According to HISS, an O vacancy–NH complex near the amorphous SiO2/amorphous InGaZnO4 interface (model 2) (0.5 Å deep in a-InGaZnO4, measured from interface 1) (remark: one site in one model; the same calculation in HSE06 missed its lab check) has an Et − Ev (+1/0), a-InGaZnO4 of 1.81 eV.
At the HISS level, missing O atom near the interface of an Al2O3 film on Ge(001) (lower Ge(001)/a-Al2O3 interface (interface 2), 3.4 Å into the a-Al2O3, site bonded to 3 Al) (remark: one site in one model; shallow levels aren't counted; a nearby site is lower; a lower state of another sort isn't counted; includes a wider rearrangement of the stack; a lower structure may be missing) shows a charge state of lowest formation energy over the whole Ge band gap of 2 e.
According to r2SCAN molecular dynamics, one impact of a neutral 15 eV He atom on bare W(100) (incident along the normal, on a line that passes 0.70 Å from W at the top and 1.57 Å from W 1.5 Å below the top, slab at 0 K) (remark: one trajectory, not a mean) has a He projectile depth at deepest penetration (from the topmost host atom, positive downward) of -0.77 Å, a projectile–W distance of closest approach of 1.18 Å and a maximum W recoil energy in the slab of 0.57 eV.
At the RPBE level, the Σ17 (530)[001] symmetric tilt grain boundary in CsCl-type NiAl (remark: not checked against measurements) shows a work of separation into two free surfaces of 2.48 J/m².
According to r2SCAN-D4//ωB97X-D3(BJ), the gas-phase dissociation SiH2ClI → SiH2I + Cl (remark: not checked against measurements) has a D_0 of 4.46 eV.
At the B2GP-PLYP-D3(BJ)//ωB97X-D3(BJ) level, the gas-phase dissociative electron attachment e⁻ + AlHMe2 → AlHMe + CH3⁻ (remark: not checked against measurements) shows a thermochemical threshold at 0 K of 3.50 eV.
At the r2SCAN+rVV10 on rescaled rev-vdW-DF2 geometries level, P substituting for one Al atom in the top layer of Al/Ru-terminated RuAl(110) (remark: the same calculation in rev-vdW-DF2 missed its lab check on pure metals; the slab may have a lower magnetic state) shows a substitution energy of P for Al (P referenced to gas-phase PH3 minus 3/2 H2, Al to solid Al) of -0.96 eV and an impurity segregation energy, E(this site) − E(same site type 4.2 Å deep) of -0.65 eV.
According to r2SCAN on r2SCAN+rVV10 geometries, one CO molecule in organosilicate glass (SiCOH) with one methyl group to each Si (modelled as Si22C22O33H66) (at one cell's bottleneck, centred 1.75 Å from the nearest atom of the undisturbed glass, closest contact C to H 2.43 Å) (remark: not checked against measurements; the glass is a bond-switching model; what the saddle joins is unconfirmed; the top is approximate, as no saddle converged) has an Ea for permeation (highest transition state on the easiest route through the glass vs. the free gas) of 0.23 eV and an energy barrier for diffusion along the easiest path through the glass (highest point minus lowest-energy site) of 0.26 eV.
At the transition-state theory on PBE0-D3(BJ) level, the gas-phase reaction TaF5 + H2S → TaF4(SH) + HF (remark: not checked against measurements; the saddle lies below the separated products; the barrier from the reactants' complex may be much higher) shows a log10(k′/s⁻¹), with k′ the pseudo-first-order rate constant at 100 Pa co-reactant and 200 °C of -0.7, a log10(k′/s⁻¹), with k′ the pseudo-first-order rate constant at 100 Pa co-reactant and 300 °C of -0.1 and a log10(k′/s⁻¹), with k′ the pseudo-first-order rate constant at 100 Pa co-reactant and 400 °C of 0.4.
At the ωB97M-V/SMD//B3LYP-D4 level, the second transition state in the aqueous cleavage of the Si-O bond of Si(OH)3-OAl(OH)2(H2O) (a cluster model of a silicate of Al) by HF2⁻ (3 further explicit waters, etchant at 1 mol/L, associative path; at this point: 3 H transfers) shows a Wiberg index of the scissile Si–O bond to the leaving group of 0.56, a net atomic charge of the silicon centre from intrinsic atomic orbitals of 1.90 e and a net atomic charge of the leaving O from IAO population analysis of -1.05 e.
According to ωB97M-V//ωB97X-D3(BJ), the gas-phase dissociative ionization e⁻ + Mo(MeCp) → Mo⁺ + MeCp + 2 e⁻ (remark: not checked against measurements) has a thermochemical threshold at 0 K of 9.15 eV.
According to r2SCAN+rVV10, an In adatom on Cu(100) (unreacted adsorbed state) (remark: this method missed its lab check) has an adatom binding energy Eb, free-atom reference (positive = bound) of 3.13 eV.